Q: What does rMS-RPBEl give for Ti4Mg3 in P6/mmm?
A: The E_f is 0.35 eV/atom.

Q: What does r2SCAN give for MgV4GaC2 in P-6m2?
A: The basal-plane ρ_e-ph at 300 K is 30.55 μΩ cm, the phonon contribution to the c-axis resistivity at 300 K is 176.7 μΩ cm, the electron-phonon coupling strength λ is 0.286 and the electronic mean free path at T = 300 K is 5.254 nm.

Q: What does HSE06 give for TiVTa6 in P4/mmm (remark: doubtful: it includes the strain energy of another functional's geometry)?
A: The E_f is 0.06 eV/atom.

Q: What does PET-OMat-S (machine-learned potential) give for γ-FeSi2 (biaxial ε_∥ = +3.6%, (001) plane)?
A: The lowest zone-centre optic mode frequency (negative when imaginary) is 262.3 cm^-1.